When RbTl₂TmI₆ (space group #146) is calculated with r2SCAN+rVV10 shifted to the HSE06 gap, the long-wavelength limit of the optical refractive index n_∞ is 2.03, the electronic part of the relative permittivity (ε_el) is 4.14, the refractive index at a wavelength of 589 nm is 2.13, the long-wavelength refractive-index anisotropy is 0.043, the birefringence at a wavelength of 589 nm is 0.055 and the Abbe number is 15.
When Mg₁₄NiAlO₁₆ (space group #123) is calculated with r2SCAN+U shifted to the HSE06 gap, the long-wavelength limit of the optical refractive index n_∞ is 1.73, the electronic part of the relative permittivity (ε_el) is 3.00, the refractive index at a wavelength of 589 nm is 1.75, the long-wavelength refractive-index anisotropy is 0.008, the birefringence at a wavelength of 589 nm is 0.013 and the absorption threshold for vertical transitions at α = 1 μm⁻¹ is 4.84 eV.
When CsGdTeSe (space group P63mc) is calculated with r2SCAN+rVV10 shifted to the HSE06 gap, the long-wavelength limit of the optical refractive index n_∞ is 2.42, the electronic part of the relative permittivity (ε_el) is 5.87, the refractive index at a wavelength of 589 nm is 2.70, the long-wavelength refractive-index anisotropy is 0.104, the birefringence at a wavelength of 589 nm is 0.243 and the absorption threshold for vertical transitions at α = 1 μm⁻¹ is 2.50 eV.
We ran r2SCAN shifted to the HSE06 gap on Sr2YOsO6 (space group P21/c) and found that its long-wavelength limit of the optical refractive index n_∞ is 2.13, its electronic part of the relative permittivity (ε_el) is 4.56, its refractive index at a wavelength of 589 nm is 2.26, its long-wavelength refractive-index anisotropy is 0.038, its birefringence at a wavelength of 589 nm is 0.080 and its absorption threshold for vertical transitions at α = 1 μm⁻¹ is 2.80 eV.
We ran r2SCAN+rVV10 shifted to the HSE06 gap on TlBr₄ (space group #12) and found that its long-wavelength limit of the optical refractive index n_∞ is 2.03, its electronic part of the relative permittivity (ε_el) is 4.12, its refractive index at a wavelength of 589 nm is 2.22, its long-wavelength refractive-index anisotropy is 0.154, its birefringence at a wavelength of 589 nm is 0.266 and its absorption threshold for vertical transitions at α = 1 μm⁻¹ is 2.41 eV.
We ran r2SCAN shifted to the HSE06 gap on LiBiCu₂F₈ (space group #97) and found that its long-wavelength limit of the optical refractive index n_∞ is 1.61, its electronic part of the relative permittivity (ε_el) is 2.59, its refractive index at a wavelength of 589 nm is 1.62, its long-wavelength refractive-index anisotropy is 0.030, its birefringence at a wavelength of 589 nm is 0.035 and its Abbe number is 53.
When CsBiIn₂Cl₆ (space group #146) is calculated with r2SCAN shifted to the HSE06 gap + spin-orbit coupling, the long-wavelength limit of the optical refractive index n_∞ is 2.00, the electronic part of the relative permittivity (ε_el) is 4.01, the refractive index at a wavelength of 589 nm is 2.11, the long-wavelength refractive-index anisotropy is 0.011, the birefringence at a wavelength of 589 nm is 0.016 and the Abbe number is 10.
We ran r2SCAN shifted to the HSE06 gap on Ba₃WO₆ (tribarium tungstate) (space group #2) and found that its long-wavelength limit of the optical refractive index n_∞ is 2.01, its electronic part of the relative permittivity (ε_el) is 4.05, its refractive index at a wavelength of 589 nm is 2.06, its long-wavelength refractive-index anisotropy is 0.020, its birefringence at a wavelength of 589 nm is 0.021 and its Abbe number is 27.
When Na2LiMnF6 (space group P21/c) is calculated with r2SCAN+U shifted to the HSE06 gap, the long-wavelength limit of the optical refractive index n_∞ is 1.45, the electronic part of the relative permittivity (ε_el) is 2.11, the refractive index at a wavelength of 589 nm is 1.47, the long-wavelength refractive-index anisotropy is 0.051, the birefringence at a wavelength of 589 nm is 0.055 and the Abbe number is 53.
We ran r2SCAN shifted to the HSE06 gap on Li3NpO4 (space group I4/mmm) and found that its long-wavelength limit of the optical refractive index n_∞ is 1.95, its electronic part of the relative permittivity (ε_el) is 3.79, its refractive index at a wavelength of 589 nm is 1.98, its long-wavelength refractive-index anisotropy is 0.126, its birefringence at a wavelength of 589 nm is 0.126 and its Abbe number is 34.
When Rb3AgCo2Cl8 (space group P-3m1) is calculated with r2SCAN+U+rVV10 shifted to the HSE06 gap, the long-wavelength limit of the optical refractive index n_∞ is 1.69, the electronic part of the relative permittivity (ε_el) is 2.85, the refractive index at a wavelength of 589 nm is 1.72, the long-wavelength refractive-index anisotropy is 0.035, the birefringence at a wavelength of 589 nm is 0.037 and the Abbe number is 34.
When DyZn₃P₃ (space group #194) is calculated with r2SCAN shifted to the HSE06 gap, the long-wavelength limit of the optical refractive index n_∞ is 3.32, the electronic part of the relative permittivity (ε_el) is 11.0, the refractive index at a wavelength of 589 nm is 4.10, the long-wavelength refractive-index anisotropy is 0.038, the birefringence at a wavelength of 589 nm is 0.037 and the absorption threshold for vertical transitions at α = 1 μm⁻¹ is 2.08 eV.